Calculated properties

The reaction C6H6O3P* + H* → PhPO3H2 at a full inhibitor layer of phenylphosphonic acid (bound by PhPO3H2 + OH* → PC6H5O3* + H* + H2O; 3.3 per nm²) on non-crystalline HfO2 with 6.7 surface OH groups per square nanometer (1.19 nm² supercell) was studied in transition-state theory on r²SCAN+rVV10 (remark: this method missed its lab check on layers' densities and losses; no saddle was found; one patch of a glass that a learned potential made; the loss may only thin the layer; with estimated vibrations), where its common logarithm of the net per-site reaction rate in s⁻¹ at 150 °C, competition from other reactions ignored equals -32.2, its common logarithm of the net per-site reaction rate in s⁻¹ at 250 °C, competition from other reactions ignored equals -22.6, its common logarithm of the net per-site reaction rate in s⁻¹ at 350 °C, competition from other reactions ignored equals -16.1 and its common logarithm of the net per-site reaction rate in s⁻¹ at 450 °C, competition from other reactions ignored equals -11.4.